Calculated properties

With r²SCAN with spin–orbit coupling, we obtain for p-type transport in MoO₃ (molybdic oxide) [No. 7] a S (300 K, doping 1e+18 cm⁻³) of 698 μV K⁻¹, a S (300 K, doping 1e+19 cm⁻³) of 500 μV K⁻¹, a S (300 K, doping 1e+20 cm⁻³) of 307 μV K⁻¹ and a S (300 K, doping 1e+21 cm⁻³) of 156 μV K⁻¹.

Calculations on HfSnO4 [I41md] with DFT-r2SCAN yield a mean atomic volume of 12.4 Å³/atom.

With DFT-r2SCAN, we obtain for CdGeN2 [Pna21] a constant-volume specific heat capacity at 298 K of 0.345 kJ/(kg K).

Calculations on Co(BF₄)₂ (cobalt tetrafluoroborate) [No. 15] with r²SCAN+U+rVV10 and HSE06 yield an electronic contribution to the dielectric constant of 1.91, an ionic part of the relative permittivity of 1.57, a refr. index of 1.38, a linear birefringence of 0.047, a sub-bandgap reflectance of 0.026 and an electronic part of the polarisability (α_el) of 6.91 Å³ per formula unit.